DFT results

Within B2GP-PLYP-D3(BJ)//ωB97X-D3(BJ), the gas-phase dissociative electron attachment e⁻ + InHI → InH + I⁻ (remark: not checked against measurements) is found to have a thermodynamic threshold energy at 0 K of -1.26 eV.

Within transition-state theory on r2SCAN+rVV10, the reaction O-[C3H9Si]* + MoO2Cl2 → O-MoOCl2(O[C3H9Si])* at a full inhibitor layer of (dimethylamino)trimethylsilane (bound by SiMe3(NMe2) + H* → SiC3H9* + C2H7N; 0.7 per nm²) on methylated amorphous SiO2 with 2.8 Si-CH3/nm² and 1.4 OH/nm² (model of SiOCH) (surface cell area 1.45 nm², p = 10 Pa) (remark: not checked against measurements; one patch of a glass that a learned potential made; the product can fall back, so it assumes a further step that takes 1 s; the slab may have a lower form; with estimated vibrations) is found to have a log10 of the net turnover frequency in s⁻¹ at 250 °C, neglecting competing reactions of -12.0, a log10 of the net turnover frequency in s⁻¹ at 400 °C, neglecting competing reactions of -10.7 and a log10 of the net turnover frequency in s⁻¹ at 550 °C, neglecting competing reactions of -11.4.

a free-standing (100) film of 6 cation layers cut from polar orthorhombic (Pca21) HfO2 (polar axis c, with 1 HF taken up on each face per 25 Å² cell) was studied in HSE06 on r2SCAN+rVV10 geometries (remark: not checked against measurements; sensitive to the arrangement of H), where its abs. face-to-face vacuum-level offset equals 0.00 eV and its ionisation energy change ΔIE from the bare film (bulk band-edge reference, two-face average) equals 0.06 eV.

Cleavage through a sheet of interstitial H in the (111) plane of Cu (space group Fm-3m) (36.17 H per nm² or 2 per primitive cell of the plane, neutral cell, cut between atomic planes 2.06 Å apart) was studied in r2SCAN (remark: the guests by themselves already part the crystal), where its segregation energy per H atom from the bulk to the relaxed fracture surface (negative for an embrittler) equals -0.53 eV and its relative change in relaxed cleavage energy compared with the pristine crystal equals -97.3 %.

Within r2SCAN, interstitial hydrogen in low-density amorphous InGaZnO4 (4.75 g/cm³) (realization no. 7 of the 168-atom cell, electron chemical potential at the CBM, atomic reference ½H2) (remark: a learned potential made the glass; not checked against measurements) is found to have a formation energy of the energetically most favourable site, charge +1 of -1.18 eV and a formation energy E_f at the most favorable site for charge -1, with the -1 state restricted to the hydride of 0.41 eV.

Pd1 Se6 Ta2 (space group C2/m) (r2SCAN-relaxed structure, b < c < a) was studied in LAK + Boltzmann transport with a constant relaxation time (remark: the same calculation in r2SCAN missed its lab check on Hall coefficients for a constant mean free path; without dispersion, so weakly bound layers or chains may lie too far apart; the mean Hall coefficient's sign depends on the scattering that is assumed; so anisotropic that a polycrystal's value can lie far from the mean; numerically unsure, as it hardly conducts in one direction), where its ordinary Hall coefficient R0 in the weak-field limit at 295 K, averaged over directions (negative for electron-like carriers) equals 0.733 ×10⁻¹⁰ m³/C.

the gas-phase reaction CH3C(CH3)O → CH3CO + CH3 was studied in RPBE//PBE0-D3(BJ), where its ΔrH(298 K) equals 311.6 kJ/mol.

The reaction Hf(NMe2)4 → Hf(NMe2)3* + NMe2* (with further changes of bonds; Hf(NMe2)4 = tetrakis(dimethylamido)hafnium) on (0001)-oriented wurtzite ZnO with a hydroxyl-terminated surface carrying 5.6 bridged OH groups/nm² (1.08 nm² surface unit cell) was studied in optB88-vdW//r2SCAN+rVV10 (remark: r2SCAN+rVV10 missed its lab check on barriers; crowded by its periodic images; the polar slab has an unscreened field; the saddle may be that of another motion), where its apparent activation energy relative to the separated reactants equals -2.89 eV.

Within HSE06, a Sb dopant on a Si site (Sb_Si) in ordered Ge0.25Si0.75 (space group P-4m2) (ordered alloy, 2g site coordinated by 2 Si and 2 Ge (mean distance 2.38 Å), elemental reservoirs) (remark: not checked against measurements) is found to have a formation energy with the Fermi level at midgap of 0.57 eV, a lowest-formation-energy charge state at midgap of 1 e and a ΔEf(q = +1) with the Fermi energy at the VBM of 0.11 eV.

Within RPBE + Boltzmann transport, C49 ZrSi2 (remark: the same calculation in r2SCAN missed its lab check) is found to have an electron-phonon resistivity at 373 K along [100] of 20.6 micro-ohm cm, a phonon-limited electrical resistivity along b at 373 K of 49.9 micro-ohm cm, a phonon-limited electrical resistivity along c at 373 K of 17.3 micro-ohm cm and an orientationally averaged phonon-limited resistivity at 373 K of 23.7 micro-ohm cm.

An O atom (bonded to 2 In and 1 Zn; 3.82 Å from the defect) at interstitial H (charge -1; as a hydroxyl; nearest metals Zn at 2.3 Å, Zn at 2.5 Å, In at 2.8 Å, In at 2.8 Å and Zn at 2.9 Å) in amorphous In-Ga-Zn oxide (In:Ga:Zn = 3:1:2) was studied in r2SCAN (remark: not checked against measurements; a learned potential made the glass; it may ionize in a larger cell; metals trap two of the electrons, and in HSE06 such forms are almost never as stable as charge +1; without the cell's charged background, about 0.2 eV higher per unit of positive charge; with the core hole its sign may differ), where its ΔEB(O 1s, initial state) with respect to the pristine-film O average equals -0.14 eV and its initial-state contribution to the O 1s binding energy shift, referenced to the same atom with no defect present equals 0.18 eV.

Within r2SCAN, an In atom (bonded to 6 O; 3.50 Å from the defect) at interstitial H (charge +1; as a hydroxyl; nearest metals Zn at 2.4 Å, Zn at 2.4 Å, In at 2.7 Å, In at 3.4 Å and Ga at 3.5 Å) in amorphous phase of In-Ga-Zn-O with 2:2:1 cation stoichiometry (remark: such values missed their lab check, which had only other elements; a learned potential made the glass) is found to have a ¹¹⁵In nuclear quadrupole coupling constant (C_Q) of -271 MHz and an asymmetry parameter of the nuclear quadrupole interaction of 0.63.

Within HSE06, wurtzite AlN with In on 8.33% of the cation sites, with the dopants filling adjacent basal planes in turn (stress-free, Al44In4N48 cell) (remark: not checked against measurements) is found to have a unit-cell edge length a of 3.138 angstrom and a c lattice parameter of 5.040 angstrom.

The reaction HfCp(NMe2)3 → Hf(C5H5)(NMe2)2* + NMe2* (HfCp(NMe2)3 = (cyclopentadienyl)tris(dimethylamido)hafnium) at a full inhibitor layer of acetylacetone (enol) (bound by Hacac → C5H7O2* + ½ H2; 2.7 per nm²) on bare (110) face of tungsten (surface cell area 1.48 nm², p = 10 Pa) was studied in transition-state theory on r2SCAN+rVV10 (remark: not checked against measurements; from a constrained structure, not a true saddle; with estimated vibrations), where its lg(A/s⁻¹) for the forward reaction of the adsorbed reactant, T = 250 °C equals 8.2 and its log k (base 10, k in s⁻¹) for the surface reaction from the adsorbed state at 250 °C equals -52.0.

the transition state of the gas-phase protolysis Ru(EtCp)2 + CH3OH → Ru(CH3O)(EtCp) + EtCpH (singlet path; EtCpH: 1-ethylcyclopentadiene) was studied in ωB97X-D3(BJ), where its H-C distance (forming bond) equals 1.27 angstrom and its Mayer bond order of the forming H-C bond equals 0.62.

N on O's site in amorphous In-Ga-Zn oxide (In:Ga:Zn = 2:1:1) (at an O site originally bonded to Zn at 1.98 Å, In at 2.07 Å, In at 2.15 Å, In at 2.28 Å, Fermi level at the conduction band minimum, against ½N2 and ½O2) was studied in r2SCAN (remark: a learned potential made the glass; not checked against measurements, and a related check on crystals missed; one site in one model), where its energy of formation for charge state +1 equals 5.08 eV and its energy of formation for charge state -1 equals 4.27 eV.

Within transition-state theory on HSE06-D3(BJ)//r2SCAN+rVV10, pivalic acid adsorbed on amorphous Si3N4 with 4.3×10¹⁴ cm⁻² NH2 and 4.3×10¹⁴ cm⁻² NH (surface cell area 1.16 nm², p = 10 Pa) (remark: not checked against measurements; one patch of a glass that a learned potential made; the slab has a lower form) is found to have a base-10 logarithm of the equilibrium fractional coverage of the intact adsorbate at 250 °C, without reactions of -3.6.

Within r2SCAN-D4//ωB97X-D3(BJ), the electron-attachment-induced cleavage of vapor-phase CF3 into neutral CF2 and the atomic fluorine anion (remark: not checked against measurements) is found to have a thermodynamic threshold energy at 0 K of 0.69 eV.

the P–Ir pair (neutral atoms, isolated) (energetically most favorable electronic state identified) was studied in scalar-relativistic r2SCAN, where its E(HOMO) at a distance of 1.2 Å equals -4.61 eV, its E(HOMO) at a distance of 1.3 Å equals -5.12 eV, its E(HOMO) at a distance of 1.4 Å equals -5.37 eV, its E(HOMO) at a distance of 1.5 Å equals -5.48 eV, its E(HOMO) at a distance of 1.6 Å equals -5.40 eV and its E(HOMO) at a distance of 1.8 Å equals -5.20 eV.

An ordered monolayer of the carboxylic acid C19H38O2 (R-COOH → RCOO* + ½ H2, R = octadecyl) on Mo(110) (clean surface) (surface density 4.77 molecules per nm², 1 in each cell) was studied in rev-vdW-DF2 (remark: not checked against measurements; a carboxylate has bent over, and binds through its carbon too), where its grafting energy per molecule from the vapour onto the ungrafted surface (favourable when negative) equals -3.66 eV and its area-normalized reaction energy with respect to the uncoated substrate and the vapor (negative values favorable) equals -17.4 eV/nm².

Within ωB97X-D3(BJ), gaseous Rh(PF3)2⁻ (singlet, anion of: bis(trifluorophosphine)rhodium) is found to have a distance from central Rh to ligand P of 2.085 angstrom and a P-Rh-P bond angle of 117 degrees.

gaseous WO(OMe)2 (name: dimethoxooxotungsten) was studied in ωB97M-V without VV10//ωB97X-D3(BJ), where its permanent dipole moment (PDM) equals 2.51 D.

An In atom (neighbours O at 2.07, 2.10, 2.11, 2.23 and 2.36 Å; nearest metal In at 3.10 Å; 1.95 Å from the defect) at an O vacancy (charge +2; the missing O was bonded to 2 In and 1 Zn; nearest metals In at 1.9 Å, Zn at 2.0 Å, In at 2.2 Å, In at 3.0 Å and In at 3.2 Å) in indium zinc oxide (amorphous, 5 In per 1 Zn) was studied in r2SCAN ΔSCF (remark: not checked against measurements; a learned potential made the glass; the structure isn't a minimum in HSE06; without the cell's charged background, about 0.2 eV higher per unit of positive charge), where its In 3d binding energy relative to the average for indium in the defect-free film equals 0.23 eV.

Within rev-vdW-DF2, CH2CCH2 adsorbed on Si-terminated IrSi(011) (axes b < a < c) is found to have a d_min(C–Ir), adsorbate C to surface Ir of 2.27 angstrom, a d_min(C–Si), adsorbate C to surface Si of 1.91 angstrom, a longest C–H bond in the adsorbed species of 1.10 angstrom and a maximum C-C bond length within the adsorbate of 1.53 angstrom.

Within a collision-limit estimate on ωB97M(2)//PBE0-D3(BJ), the gas-phase reaction TaCl(OH)4 → Ta(OH)4 + Cl (remark: not checked against measurements) is found to have a log10(k∞,max/s⁻¹) at 200 °C of -30.5, a log10(k∞,max/s⁻¹) at 300 °C of -22.1 and a log10(k∞,max/s⁻¹) at 400 °C of -16.2.

An O atom (bonded to 4 Ga; 3.26 Å from the defect) at an O vacancy (charge 0; the missing O was bonded to 2 Ga; nearest metals Ga at 1.3 Å, Ga at 1.6 Å, Ga at 3.0 Å, Ga at 3.5 Å and Ga at 3.7 Å) in amorphous Ga2O3 was studied in r2SCAN (remark: such values missed their lab check; a learned potential made the glass; includes a lasting rearrangement of the glass), where its ¹⁷O quadrupolar coupling constant C_Q equals -4.40 MHz and its asymmetry parameter of the nuclear quadrupole interaction equals 0.28.

Within PBE0-D3(BJ)//ωB97X-D3(BJ), the gas-phase ion-pair formation e⁻ + GaH(OiPr) → GaH⁻ + OiPr⁺ (rearranged) + e⁻ (remark: not checked against measurements) is found to have a thermodynamic threshold energy at 0 K of 7.79 eV.

Within ωB97M-V/SMD//B3LYP-D4, the first transition state in the aqueous cleavage of the Ge-O bond of GeH2(GeH3)-OH (a cluster model of germanium) by H2O2 (keeping its O-O bond) (3 further explicit waters, etchant at 1 mol/L, associative path; at this point: Ge-O forms and 2 H transfers) is found to have a WBI of the Ge–O bond to the leaving group of 0.50, a q_IAO(central Ge) of 0.68 e, a leaving-oxygen IAO charge of -0.90 e and a Wiberg bond index (WBI) for the incipient Ge–O bond of 0.34.

Interstitial Hf (Hf_i) in Si (charge +2, spin 1, about C3v symmetry, nucleus: Si with 4 Si at 2.33 to 2.44 Å and 1 Hf at 2.56 Å, 2.56 Å from the atom with the most spin) was studied in DD-PBE0 on HSE06 geometries (remark: the ground state is unsure; the isotropic part lacks core polarization), where its isotropic part of the ²⁹Si hyperfine tensor equals 4.52 MHz and its anisotropic ²⁹Si hyperfine constant b (A∥ = a + 2b) equals 1.05 MHz.

a free-standing (01-12) film of 8 cation layers cut from α (corundum, R-3c) Al2O3 (indexed on a 4.8 × 4.8 × 13.0 Å cell, with 3 H2O taken up on each face per 24 Å² cell) was studied in r2SCAN+rVV10 (remark: not checked against measurements), where its effective coordination number (ECoN) of cation layer 1, counted from the surface (average of the two surfaces) equals 5.8, its effective coordination number (ECoN) of cation layer 2, counted from the surface (average of the two surfaces) equals 5.8, its effective coordination number (ECoN) of cation layer 3, counted from the surface (average of the two surfaces) equals 5.8 and its effective coordination number (ECoN) of cation layer 4, counted from the surface (average of the two surfaces) equals 5.8.

the reaction N2* → 2 N* on Ru(10-15) was studied in r2SCAN+rVV10//rev-vdW-DF2 (remark: not checked against measurements), where its reaction energy at infinite separation of the adsorbed species equals -1.38 eV.

Interstitial O (O_i) in Ga1 P1 (charge state -2, free-carrier scattering neglected) was studied in PBEsol (partly with r2SCAN force constants) + T-matrix and Boltzmann transport (remark: the same calculation in r2SCAN missed its lab check on dopants that give free carriers; the defect's scattering is probably a little low), where its kL (300 K, defect conc. 1e17 cm⁻³) equals 96.5 W/m·K, its 300 K lattice thermal conductivity at a defect density of 1E18 cm-3 equals 93.2 W/m·K, its lattice thermal conductivity at 300 K for a defect concentration of 1 × 10¹⁹ cm⁻³ equals 73.4 W/m·K, its kph (300 K, defect conc. 1e20 cm⁻³) equals 37.3 W/m·K and its lattice part of the thermal conductivity at 300 K with 1 × 10²¹ defects per cm³ equals 15.3 W/m·K.